Computed values

AgZnInS3 (Cm) by optB88-vdW (remark: doubtful) → hole conductivity effective mass (directional harmonic mean) 1.056 m0